First-principles data

SiH3SiH2SiH2 adsorbed on Si-terminated Mo3Si(110) precovered with 8.9 Si per nm², 1.35 nm² cell / r2SCAN+rVV10//rev-vdW-DF2 (remark: the same calculation in rev-vdW-DF2 missed its lab check on clean surfaces; an adsorbate has partly split) / E_ads − E_ads(clean surface), positive if weaker: 1.17 eV
cubic diamond (carbon), Ge_C–C_i complex, charge +1, C1 but nearly Cs symmetry, local vibrational mode: the highest of 3 found about its light atoms, mainly a stretch of C-C / DFT (r2SCAN) / harmonic wavenumber ν̃: 1880 cm-1 / harmonic frequency with ¹³C substituted for ¹²C at the defect C atom: 1843 cm-1 / harmonic frequency with one ¹²C atom 1.30 Å from the defect's C replaced by ¹³C: 1850 cm-1
GaN(0001) with 75% OH and 25% H2O on the top-layer Ga sites, Cl atom (in Cl5Si2; bonded to Si; one of 5 alike) of the adsorbed product of the step O-H* + Si2Cl6 → O-Si(SiCl3)Cl2* + HCl (SiCl3 = trichlorosilyl), 0.95 nm⁻² coverage / r2SCAN on r2SCAN+rVV10 geometries (remark: the slab has an unscreened polarization field; the surface is metastable, as it has a lower form; the product may have lower forms) / ground-state q_Bader(Cl): -0.73 e / net Bader charge of the core-ionized chlorine atom, core-hole charge included: 0.01 e / adsorbate Bader electron gain in the core-hole state (overstates charge transfer): 0.09 / full span of initial-state Cl 2p3/2 XPS shifts within the set of like atoms (highest − lowest): 0.27 eV
clean Cu(111), Si atom (bonded to 3 H and N, and to 2 Cu of the surface) of intact adsorbed SiH3(NEt2), 1.14 nm⁻² coverage / PBEsol ΔSCF on r2SCAN+rVV10 geometries (remark: not checked against measurements) / core-level Si 2p3/2 binding-energy shift (relative to Si bonded to 3 H and N in gaseous SiH3(NEt2), after adding the adsorbate-free surface's work function): -1.02 eV
HfSiO4 (space group I41/amd), Y on Hf's site next to Y on Hf's site, charge 0, spin 1, about C2h symmetry, nucleus: O with 1 Si at 1.61 Å, 1 Y at 2.20 Å and 1 Hf at 2.23 Å, 2.91 Å from the atom with the most spin, mean of 4 alike / r2SCAN on HSE06 geometries / spin density integrated over the atom's Voronoi cell: 0.045 electrons
a-HfO2-coated WS2 monolayer, Hf atom (bonded to 5 O at 1.93 to 2.12 Å; 2.5 Å from the defect's centre; 2.0 Å into the amorphous HfO2 from the interface) at an O vacancy (charge +2; 2.1 Å into the amorphous HfO2 from the interface) in a stack / r2SCAN ΔSCF on HSE06+D3(BJ) geometries (remark: atoms' shifts narrowly missed their lab check; one small model of the interface; includes a wider rearrangement of the stack; the frozen core made Hf's shifts 21% too large in test molecules) / EB − ⟨EB⟩ for Hf 4f (average taken inside the amorphous HfO2 without the defect): 0.23 eV
fluorinated MgO(111) surface, 13.1 bridge-bonded F per nm², carrying 4.4 adsorbed HF per nm², removal of one surface atom as H2O(g), 0.92 nm² surface cell / RPBE//r2SCAN+rVV10 (remark: not checked against measurements; a rebuilt layer, which a real surface needn't reach; an upper bound) / lowest removal energy found among the sites, with any ligands supplied by the surface: 2.11 eV
one Nb adatom at the A step of Pd(111), the step with a square microfacet / transition-state theory on RPBE with PBEsol's prefactor (remark: the same calculation in r2SCAN+rVV10 missed its lab check on barriers; the adatom is metastable, as it's lower once it enters or rearranges the surface; the slab's magnetism may be an artefact) / k_hop,down per path (T = 25 °C): 1.1e-14 s⁻¹ / k_hop,down per path (T = 100 °C): 2.2e-09 s⁻¹ / k_hop,down per path (T = 250 °C): 0.0024 s⁻¹ / k_hop,down per path (T = 400 °C): 5.3 s⁻¹
amorphous indium gallium oxide with an atomic In:Ga ratio of 1:1, O atom (of those within 4 Å) whose 1s level changes most at an O vacancy holding one H (charge -1; with two electrons trapped on metals) / LAK ΔSCF on r2SCAN geometries (remark: not checked against measurements; a learned potential made the glass; without the cell's charged background, about 0.2 eV higher per unit of positive charge; some sites may ionize in a larger cell; some sites aren't minima in HSE06; some sites include a lasting rearrangement of the glass; most sites are probably less stable than at charge +1) / average O 1s BE shift for the 8 sites with 1 In and 2 Ga nearest neighbors (vs. the O mean in the defect-free film): -0.38 eV
H2O2 on clean Ni(111), adsorbed without dissociation, 1.20/nm² / r2SCAN+rVV10 (remark: at best metastable, as a reacted form is lower in r2SCAN+rVV10) / surface deformation energy: 0.06 eV / adsorbate contribution to the deformation energy: 0.02 eV / ΔE_int of the deformed adsorbate and slab: -0.80 eV / nonlocal correlation contribution to the adsorption energy (dispersion): -0.19 eV / zero-point energy change upon adsorption (ΔZPE): 0.02 eV / harmonic wavenumber of the highest-frequency adsorbate mode: 3628 cm-1
clean NiSi(010) (Pnma setting, b the shortest axis), C atom (bonded to 3 H and Si; one of 2 alike) of intact adsorbed SiMe2Cl2, 0.89 nm⁻² coverage / r2SCAN+rVV10 (remark: the thin slab distorts; the surface is metastable, as it has a lower form; at best metastable, as a reacted form is lower) / r(C-H): 1.09 Å / r(C-Si): 1.84 Å / vertical offset Δz from the highest non-H atom of the pre-adsorption surface: 3.6 Å
In-Ga-Zn oxide (amorphous, 3:2:1 metal atomic ratio), Ga atom (bonded to 5 O; 3.35 Å from the defect) at an O vacancy holding two H (charge 0; as two H on metals; the missing O was bonded to 2 In, 1 Ga and 1 Zn; nearest metals Zn at 1.7 Å, Ga at 2.0 Å, In at 2.8 Å, In at 2.8 Å and In at 3.2 Å) / DFT (r2SCAN) (remark: such values missed their lab check; a learned potential made the glass; includes a lasting rearrangement of the glass) / C_Q(⁷¹Ga): 15.7 MHz / quadrupolar asymmetry parameter ηQ: 0.88
bare (10-10) face of AlN, reaction CBr4(g) → CBr3* + Br* (dissociative adsorption; CBr3 goes to the Al atom and Br to the N atom) at two bonded surface atoms (bare Al and bare N), 1.23 nm² supercell / r2SCAN+rVV10 (remark: its k-points omit Γ, so the gap may be too wide) / vacuum-aligned highest occupied eigenvalue of the initial slab: -5.84 eV / E_LUMO of the slab vs. vacuum (before the step): -2.42 eV
a-Zr2Al2O7, one Ar atom, at one cell's bottleneck, in a ring of 4 Al, 1 Zr and 5 O atoms, centred 1.76 Å from the nearest atom of the undisturbed glass, closest contact Ar to O 2.34 Å / rev-vdW-DF2 on r2SCAN+rVV10 geometries (remark: not checked against measurements; a learned potential made the glass; bonds of the glass change; a lower path may be missing) / bottleneck energy of the easiest permeation path through the glass, relative to the permeant in vacuum: 5.59 eV / overall diffusion barrier along the optimal minimum-energy path (MEP) through the glass, referenced to the lowest-energy site: 4.24 eV
ordered Mg0.5Zn0.5O (space group Pmc21), Co_Mg center, ordered alloy, chemical potentials referenced to the elemental phases / r2SCAN with HSE06 band edges (remark: not checked against measurements) / formation energy with the Fermi level at midgap: 3.47 eV / defect charge state q (EF at midgap): 1 e
α-quartz SiO2(0001) (9.7 geminal silanols per nm²) with 6.3 OH per nm² replaced by F, one impact of a neutral 25 eV Ar atom, normal incidence, impact line 0.42 Å from a top F atom and 1.70 Å from a H atom 0.1 Å below the top, slab at 0 K / r2SCAN molecular dynamics (remark: the total energy wasn't well conserved; one trajectory, not a mean) / total kinetic energy of the atoms remaining at the end of the 352 fs trajectory: 4.83 eV / potential energy change at the end of the simulation (352 fs): 9.17 eV / heat carried away to the surrounding material via damping during the entire 352 fs simulation: 11.14 eV